Computed values

1. rocksalt gallium monoarsenide: r²SCAN computed band gap 0.00 eV [experimental value: GaAs (phase not stated): band gap 1.42 eV (crystalline material)]
2. Mo1 Zr5 [C2/m]: r²SCAN density 7.03 g/cm³, energy above competing phases 61 meV/atom, cohesive energy 5.64 eV/atom, states at Fermi level 1.06 per eV per atom
3. P (elemental phosphorus) [I2$_1$3]: r²SCAN density 2.64 g/cm³, cohesive energy 3.33 eV/atom [experimental value: P (phase not stated): cohesive energy 315 kJ/mol (atomisation enthalpy); P (α white, I-43m): density 1.83 g/cm³ (293 K)]
4. O3 Th1 V1 [Pnma]: r²SCAN+U lowest optical vibration at Γ 52 cm⁻¹
5. B8 Cr1 Ru1 [Fdd2]: r²SCAN density 5.14 g/cm³, energy above competing phases 69 meV/atom, cohesive energy 6.09 eV/atom, states at Fermi level 0.11 per eV per atom
6. ordered Ge$_{0.25}$Si$_{0.75}$O$_2$ [P3$_2$21]: HSE06 computed least direct gap 7.03 eV, computed band gap with spin-orbit coupling 6.97 eV
7. CoRh$_2$O$_4$ (cobalt rhodium oxide) [P2$_1$/m]: r²SCAN+U net magnetic moment 0.00 μB per atom
8. As2 Sn1 [Pnma]: r²SCAN net magnetic moment 0.00 μB per atom